With DFT (PBE), we obtain for NaPb (Pm-3m) a bulk modulus of 24 GPa.
With DFT (PBEsol), we obtain for GeSi3O8 (Pmmm) a calculated smallest direct gap of 3.892 eV.
Calculations on BaPd2Sb2 (P4/mmm) (-1% biaxial strain in the (001) plane) with r2SCAN meta-GGA yield a density of states within about 0.2 eV of the Fermi level of 0.416 states/eV per atom, an energy relative to the unstrained cell of 1.829 meV/atom and a mean in-plane stress, positive in tension of -1.111 GPa.
Calculations on GaAlSb2 (P3m1) with DFT-LDA yield a lowest optical phonon at the zone centre (negative if imaginary) of 43.01 cm⁻¹.